Simulation summary

monoclinic K4Sc14S21 (space group C2/m) was studied in DFT (PBEsol), where its density equals 2.83 g/cm³, its energy above competing phases equals 24 meV/atom and its states at Fermi level equals 0.27 per eV per atom.

Within r2SCAN meta-GGA, tetragonal Mo4Si7 (space group P-4c2) is found to have a density of 6.08 g/cm³, an energy above competing phases of 158 meV/atom, a cohesive energy of 5.31 eV/atom and a states at Fermi level of 0.45 per eV per atom.

Within r2SCAN meta-GGA, trigonal Zr2NTe2 (space group P-3m1) is found to have a density of 6.74 g/cm³, a cohesive energy of 5.36 eV/atom and a states at Fermi level of 0.435 per eV per atom.

Within r2SCAN meta-GGA, orthorhombic VMoO5 (vanadyl molybdate) (space group Pnma) is found to have a density of 4.18 g/cm³, an energy above competing phases of 43 meV/atom and a cohesive energy of 5.78 eV/atom.